First-principles data

At the HSE level, a substitutional Cu atom in c-silicon (q = -2, S = 1/2, approximate Cs symmetry) shows a net unpaired spin on all copper atoms combined of 0.22 electrons and a net unpaired spin on all silicon atoms combined of 0.78 electrons. According to r²SCAN + Boltzmann transport with a constant mean free path, La3AlC (Pm-3m) (r2SCAN structure) (remark: this method missed its lab check; the bands' parts of the mean Hall coefficient nearly cancel, so unequal scattering could change even its sign) has an effective carrier density derived from the magnitude of the averaged Hall coefficient at 295 K of 5.32 ×10²² cm⁻³ and a Hall mobility μH at 295 K per nanometer of mean free path of 0.367 cm²/(V s).